First-principles data

Crystal; Symmetry; Theory; Result
BeCuAgSiS4; I-4; MACE-MPA-0 (machine-learned potential); formation energy per atom -0.52 eV atom⁻¹
FePtP; P4/nmm; PBEsol+DMFT; "maximum long-time d-shell magnetic moment in the paramagnetic phase 0.336 μB; max. instantaneous d moment 1.673 μB; ratio of the quasiparticle effective mass to the band mass 1.398"